Computed values

titanium oxide TiO₂ in I4₁/amd, no. 141, using the HfO₂ cell parameters by GLLB-SC → theoretical E_g 3.82 eV [experimental value: unstrained TiO2 (phase not stated): band gap = 3.21 eV (approximate)]
MgZn4O5 in R3m, at 10 GPa by r2SCAN → m_e* 0.24 m₀
Fe-Co-Ni compound Fe₈Co₇Ni in P4/mmm, no. 123, pressure: 9 GPa by LDA (VWN) → net magnetization 2.15 μB per atom
Hf₃N₂O₃ in Cmcm, no. 63, +2.25% strain along the [001] axis, no transverse cell relaxation by r2SCAN → mean distance to the closest neighbouring atom 2.086 Å, minimum first-shell distance around O 2.063 Å, maximum distance from O to its first-shell neighbors 2.348 Å